compound	symmetry	method	width of the photon-energy range with indefinite permittivity [eV]	chroma C*	lightness L*	color coordinate a*	b*	smallest principal plasma frequency ħω_p [eV]
hexagonal ordered Ta0.25Nb0.75Te2	No. 187	DFT (r2SCAN)	0.00	7	70	-4	6	0.62
cubic PtIr7	No. 225	r2SCAN+rVV10	0.00	1	89	1	0.0	9.36
hexagonal Al3Ta4	No. 191	DFT (r2SCAN)	0.00	4	79	-1	-4	4.22
rhombohedral GaPtSr2	No. 160	DFT (r2SCAN)	0.00	7	75	6	3	3.76
orthorhombic SnHgSe	No. 67	r2SCAN+rVV10	0.00	3	80	-2	-2	2.99
orthorhombic W2Ta	No. 69	r2SCAN+rVV10	0.00	4	79	2	3	6.90
NiAs-type scandium monotelluride	-	r2SCAN+rVV10	0.00	7	54.8	7	-3	2.76
tetragonal Mn2DySi2	No. 139	DFT (r2SCAN)	0.00	3	74	3	0.0	3.18
rhombohedral Hf2CN	No. 166	DFT (r2SCAN)	0.00	33	63.7	19	26	6.64
monoclinic Pd4Fe3	No. 12	DFT (r2SCAN)	0.00	3	83	0.00	3	5.08
Ga3Se	R-3m	r2SCAN+rVV10	0.00	1	87	-1	0.0	6.94
orthorhombic Al2Mn3B2	No. 65	DFT (r2SCAN)	0.00	6	73.9	3	5	2.95